Calculated properties

DFT (PBEsol) gives BaPdSi2Sn (I4mm) an electronic density of states near the Fermi level (within about 0.4 eV) of 0.339 states/eV per atom.
DFT (LDA) gives Zr2IClBr4 (Amm2) an electronic density of states near the Fermi level (within about 0.4 eV) of 0.569 states/eV per atom.
r2SCAN+rVV10 predicts that Cr2MoVN4 (P-6m2) has an electronic density of states near the Fermi level (within about 0.4 eV) of 0.473 states/eV per atom.
r2SCAN+D3(BJ)-ATM predicts that CuMg11Y (C2/m) has an electronic density of states near the Fermi level (within about 0.4 eV) of 0.408 states/eV per atom.
optB88-vdW predicts that ScVSb (Pnma) has an electronic density of states near the Fermi level (within about 0.4 eV) of 0.716 states/eV per atom.
hybrid DFT (HSE06) predicts that neutral B at an interstitial site (B_i) in BiSc4SeTe2 (P2/m) (32-atom host supercell) has an electronic density of states near the Fermi level (within about 0.4 eV) of 0.432 states/eV per atom.
HISS gives Se4V5 (I4/m) an electronic density of states near the Fermi level (within about 0.4 eV) of 0.451 states/eV per atom.
r2SCAN+SOC predicts that a neutral vacant Pt site (Va_Pt) (next to 5 Al and 3 Ni) in Al3NiPt2 (R3m) (24-atom host supercell) has an electronic density of states near the Fermi level (within about 0.4 eV) of 0.516 states/eV per atom.